First-principles data

compound; case; theory; remark; log10(k_rev/s⁻¹) with zero-point energy correction at 125 °C; log10(k_rev/s⁻¹) with zero-point energy correction at 400 °C
Si₂Ge≡Si• centre near the HfO2/SiO2/Si0.75Ge0.25(001) interface, Si0.75Ge0.25 pseudomorphically strained to Si; 0.4 Å into the Si0.75Ge0.25 from interface 1, the upper (001) face of Si0.75Ge0.25 against SiO2, total charge 0, reaction: Si-H + H2O → Si-OH + H2; HISS + transition-state theory with a kT/h prefactor; "one path at one site in one model; the products have a lower arrangement; not checked against measurements"; -7.6; 1.0
O vacancy in the near-interface region of Al-doped HfO2/SiO2 on Si(001); 0.8 Å into the amorphous SiO2 from interface 2, the first interface of SiO2 with HfO2, total charge +1, reaction: among the atoms of Si-H-Si, a step that breaks Si-H, O-Si and Hf-O and forms Si-Si, O-Hf, O-Hf, O-H, O-Hf and O-Al; HSE06 + transition-state theory with a kT/h prefactor; "one path at one site in one model; a more direct path may be much lower; an end point may not be fully relaxed; may include a change elsewhere in the stack; the products have a lower arrangement; not checked against measurements"; -4.6; 2.8
oxygen vacancy (V_O) in the vicinity of the GeO2/Ge(001) interface; 1.9 Å into the amorphous GeO2 from interface 1, total charge +1, reaction: Ge-H-Ge → Ge-Ge + H on a nearby anion; HSE06 + transition-state theory with a kT/h prefactor; "one path at one site in one model; the products have a lower arrangement; not checked against measurements"; -15.6; -3.7
a Si dangling bond (backed by one Ge, one O and one Si) near the interface of SiO2 on Si0.5Ge0.5(001) strained to Si; 0.7 Å into the Si0.5Ge0.5 from interface 2, total charge 0, reaction: Si-H + HF → Si-F + H2; HSE06 + transition-state theory with a kT/h prefactor; "one path at one site in one model; the products have a lower arrangement; not checked against measurements"; -7.9; 0.9